Computed values

At the HSE06+D3(BJ)//r²SCAN+rVV10 level, a 2-atom Ir cluster on CH3-terminated Si(111), with one CH3 per top-layer Si atom (most stable configuration found, no reaction with the surface) (remark: the same calculation in r2SCAN+rVV10 missed its lab check; rests on an intact structure that is metastable against reacting with the surface) shows a cluster binding energy per atom with respect to atoms in vacuum (> 0 if bound) of 2.19 eV.